DFT results

compound	space group	case	functional	mean atomic volume [Å³/atom]
V2Ti3N5	R-3m	-	GFN1-xTB (tight binding)	8.4
SnTiCaSrO6	I-4	-	PET-OMat-S (machine-learned potential)	12.6
La3Ti2CoO9	P4/mmm	at 16 GPa	DFT-LDA	10.6
ordered AlP0.5As0.5	R3m	-	DFT-LDA	21.4